GaPSZn (Pmn2₁), (010)-oriented surface by r2SCAN meta-GGA → surface energy γ 0.5 J/m2
Ba₂P₃Zn₂ (C2/m), B interstitial by r2SCAN+rVV10 → effective volume of one added boron atom 20.2 Å3, change in total magnetization of the cell upon insertion of one B atom 0.00 μ_B
I-phase copper(I) tetrathiomolybdate, native Cu interstitial by the study of a defect in HSE06 (with r2SCAN+rVV10's lattice and size correction) → E_C − E_D (HSE06) 0.57 eV, HSE06 trap depth of the deepest defect level, relative to the nearest band edge 0.57 eV
GaLaTe₂ (P2₁/m) by r2SCAN meta-GGA → ρ_calc 6.44 g/cc, ΔE vs. competing phases 39 meV per atom, cohesive energy 4.08 eV per atom
GeMnPt₅ (P4/mmm), (112)-oriented surface, slab: large by RPBE → OH adsorption energy (RPBE) 0.48 eV, OOH adsorption energy (RPBE) 3.81 eV, RPBE adsorption energy difference (OH minus OOH) -3.338 eV
HfPt6Pb (P4/mmm) by r2SCAN meta-GGA → ρ_calc 19.38 g/cc, ΔE vs. competing phases 16 meV per atom, cohesive energy 6.07 eV per atom, D(E_F) 0.22 per eV per atom
Ba₂Lu₂O₅ (Ima2), neutral vacancy on the O sublattice, at the O-rich extreme by r2SCAN meta-GGA → E_f 6.1 eV
beta-cadmium diphosphide (P4₃2₁2), In substituting for P by the study of a defect (r2SCAN, along one configuration coordinate) → full width at half height of the defect luminescence band at 300 K 0.21 eV, defect electron-phonon coupling strength (Huang-Rhys S) 7.7
SiSe₂ (silicon diselenide) (P3̄m1) by rev-vdW-DF2 → magnetic moment per atom 0.0 Bohr magnetons per atom
CuHg2GaSe4 (I-42m), (001) surface by r2SCAN meta-GGA → ionisation energy 5.0 eV
C₂TeTh₂ (C2/c) by HSE06 hybrid DFT → E_form -0.9 eV per atom
LuPb₂ (I4/mmm), (001)-oriented surface by r2SCAN meta-GGA (remark: on (001), next to Lu) → NH₃ dissociated-state energy with the fragments next to each other (r2SCAN meta-GGA) 0.09 eV
N₂Sc₃Si (P6₃/mmc) by HSE06 hybrid DFT → calculated energy band gap 0.0 eV
Hf₁₄NbO₃₂Zr (P1), (101̄)-oriented surface by r2SCAN meta-GGA → surface energy γ 1.6 J/m2
LiCaSb (Pnma), (100) surface by r2SCAN+rVV10 → surface energy γ 0.9 J/m2
ScGe2 (Cmcm), dilute Ca solute by r2SCAN meta-GGA → calcium heat of solution -0.61 eV, heat of solution of calcium at its solubility limit 1.07 eV, volume change per Ca solute atom 10.6 Å3, binding energy of the calcium–vacancy complex 0.26 eV